First-principles data

the 180° domain wall on (21-30) in wurtzite Al0.546Sc0.454N, an IDB* with a kink every 2½ cells, whose step moves those kinks, one random arrangement of 216 sites; LDA on r2SCAN+rVV10 geometries (remark: not checked against measurements); domain wall energy: 188 mJ/m²
w-GaN with a 180° domain wall on (10-10), the zigzag inversion boundary IDB*, at -3% biaxial strain across the polar axis; LDA on r2SCAN+rVV10 geometries (remark: not checked against measurements); domain wall energy: 413.2 mJ/m²; Peierls barrier of the domain wall per unit area: 741.8 mJ/m²
the 180° domain wall on (10-10) in wurtzite Al0.954La0.046N, the zigzag inversion boundary IDB*, one random arrangement of 216 sites; r2SCAN+rVV10 (remark: not checked against measurements); domain wall energy: 224 mJ/m²; average domain wall migration barrier per unit area for a one-step advance of a flat wall: 524 mJ/m²
w-Al0.792B0.208N with a 180° domain wall on (11-20), the armchair inversion boundary, one random arrangement of 240 sites; r2SCAN on r2SCAN+rVV10 geometries (remark: not checked against measurements; a lower form on the path isn't counted); domain wall energy: 337 mJ/m²
the 180° domain wall on (110) in polar orthorhombic (Pca21) Hf0.5Zr0.5O2, with the tetragonal pattern reversed and the polar layers in register, cations ordered in planes that alternate along c; LDA on r2SCAN+rVV10 geometries (remark: not checked against measurements); domain wall energy: 158.2 mJ/m²; energy barrier for rigid translation of the entire wall by one step, O crossing the cation plane: 50.6 mJ/m²
180° domain wall on (010) in polar orthorhombic (Pca21) Hf0.750Zr0.250O2, with the tetragonal pattern kept and the polar layers in register, one random arrangement of 216 sites; HSE06 on r2SCAN+rVV10 geometries (remark: not checked against measurements); domain wall energy: 338 mJ/m²; mean barrier for the wall to move one step, held flat (with oxygen staying in its cation tetrahedron): 59 mJ/m²
the 180° domain wall on (10-10) in wurtzite SiC, the zigzag inversion boundary IDB*, at -2% biaxial strain across the polar axis; r2SCAN meta-GGA (remark: not checked against measurements); domain wall energy: 510.2 mJ/m²; Peierls barrier of the domain wall per unit area: 1105.2 mJ/m²; polarisation change across the domain wall: 399.5 μC cm⁻²
180-degree domain wall lying in the (100) plane of tetragonal BaTiO3, at -2.5% biaxial strain across the polar axis; r2SCAN+rVV10 (remark: not checked against measurements); domain wall energy: 26.4 mJ/m²; Peierls barrier of the domain wall per unit area: 129.7 mJ/m²; lattice depinning field of the domain wall moving as a whole, 0 K: 7.3 MV/cm; polarisation change across the domain wall: 99.3 μC cm⁻²; expansion normal to the domain wall: 1 pm; largest Bloch-like polar displacement in the wall: 0.000 Å
180° domain wall on (100) in polar orthorhombic (Pca21) HfO2, with the tetragonal pattern reversed and the polar layers in register, at -1% biaxial strain across the polar axis; DFT (PBEsol) (remark: not checked against measurements); domain wall energy: 222.2 mJ/m²; energy barrier for rigid translation of the entire wall by one step, O crossing the cation plane: 40.0 mJ/m²; ΔP across the wall, with O crossing the cation plane: 134.5 μC cm⁻²
the 180° domain wall on (010) in polar orthorhombic (Pca21) ZrO2, with the tetragonal pattern kept and the polar layers shifted by half a cell, at -2% biaxial strain across the polar axis; LDA on r2SCAN+rVV10 geometries (remark: not checked against measurements); domain wall energy: 288.8 mJ/m²; energy barrier for collective wall migration by one step (O remains in its cation tetrahedron): 12.2 mJ/m²
w-Al0.833Mg0.083Ti0.083N with a 180° domain wall on (10-10), the zigzag inversion boundary IDB*, one random arrangement of 216 sites; PBEsol on r2SCAN+rVV10 geometries (remark: not checked against measurements); domain wall energy: 220 mJ/m²
w-CuI with a 180° domain wall on (10-10), the zigzag inversion boundary IDB*; HSE06 on r2SCAN+rVV10 geometries (remark: not checked against measurements; a lower form on the path isn't counted); domain wall energy: 127.7 mJ/m²; Peierls barrier of the domain wall per unit area: 95.6 mJ/m²
w-Al0.667Ga0.333N with a 180° domain wall on (21-30), an IDB* with a kink every 2½ cells, whose step moves those kinks, one random arrangement of 216 sites; LDA on r2SCAN+rVV10 geometries (remark: not checked against measurements); domain wall energy: 344 mJ/m²
w-Al0.250Ga0.750N with a 180° domain wall on (11-20), the armchair inversion boundary, one random arrangement of 240 sites; PBEsol on r2SCAN+rVV10 geometries (remark: not checked against measurements); domain wall energy: 354 mJ/m²; average domain wall migration barrier per unit area for a one-step advance of a flat wall: 317 mJ/m²
w-AlN with a 180° domain wall on (31-40), an IDB* with a kink every 3½ cells, whose step moves those kinks, at -3% biaxial strain across the polar axis; HSE06 on r2SCAN+rVV10 geometries (remark: not checked against measurements); domain wall energy: 315.8 mJ/m²; Peierls barrier of the domain wall per unit area: 199.2 mJ/m²
w-BeO with a 180° domain wall on (11-20), the armchair inversion boundary, at -2% biaxial strain across the polar axis; r2SCAN+rVV10 (remark: not checked against measurements); domain wall energy: 287.7 mJ/m²; Peierls barrier of the domain wall per unit area: 336.3 mJ/m²; lattice depinning field of the domain wall moving as a whole, 0 K: 36 MV/cm; polarisation change across the domain wall: 261.2 μC cm⁻²
w-Al0.917Y0.083N with a 180° domain wall on (11-20), the armchair inversion boundary, one random arrangement of 240 sites; PBEsol on r2SCAN+rVV10 geometries (remark: not checked against measurements); domain wall energy: 239 mJ/m²; average domain wall migration barrier per unit area for a one-step advance of a flat wall: 248 mJ/m²
w-Al0.954B0.046N with a 180° domain wall on (21-30), an IDB* with a kink every 2½ cells, whose step moves those kinks, one random arrangement of 216 sites; LDA on r2SCAN+rVV10 geometries (remark: not checked against measurements); domain wall energy: 274 mJ/m²
180° domain wall on (010) in polar orthorhombic (Pca21) Hf0.982Si0.018O2, with the tetragonal pattern reversed and the polar layers in register, which is locally Pbca, one random arrangement of 168 sites; r2SCAN on r2SCAN+rVV10 geometries (remark: not checked against measurements); domain wall energy: -19 mJ/m²; mean barrier for the wall to move one step, held flat (with oxygen staying in its cation tetrahedron): 519 mJ/m²
180° domain wall on (010) in polar orthorhombic (Pca21) Hf0.964Si0.036O2, with the tetragonal pattern reversed and the polar layers in register, which is locally Pbca, one random arrangement of 168 sites; PBEsol on r2SCAN+rVV10 geometries (remark: not checked against measurements; a lower form on the path isn't counted); domain wall energy: -18 mJ/m²
the 180° domain wall on (10-10) in wurtzite Ga0.750La0.250N, the zigzag inversion boundary IDB*, one random arrangement of 216 sites; LDA on r2SCAN+rVV10 geometries (remark: not checked against measurements; the walls aren't all flat); domain wall energy: 98 mJ/m²; average domain wall migration barrier per unit area for a one-step advance of a flat wall: 407 mJ/m²
w-ZnO with a 180° domain wall on (10-10), the zigzag inversion boundary IDB*, at +5% biaxial strain across the polar axis; LDA on r2SCAN+rVV10 geometries (remark: not checked against measurements); domain wall energy: 122.8 mJ/m²; Peierls barrier of the domain wall per unit area: 99.5 mJ/m²
w-Al0.792Sc0.208N with a 180° domain wall on (11-20), the armchair inversion boundary, one random arrangement of 240 sites; HSE06 on r2SCAN+rVV10 geometries (remark: not checked against measurements); domain wall energy: 246 mJ/m²; average domain wall migration barrier per unit area for a one-step advance of a flat wall: 218 mJ/m²
the 180° domain wall on (11-20) in wurtzite Al0.750Sc0.125Y0.125N, the armchair inversion boundary, one random arrangement of 240 sites; PBEsol on r2SCAN+rVV10 geometries (remark: not checked against measurements); domain wall energy: 223 mJ/m²; average domain wall migration barrier per unit area for a one-step advance of a flat wall: 186 mJ/m²